Simulation summary

Fe2Co2Ni3Au5 (Cm) by BEEF-vdW (remark: doubtful: it includes the strain energy of another functional's geometry) → E_mix (ref. FeCoNi4 and FeCoAu4, both Amm2) 54.30 meV per atom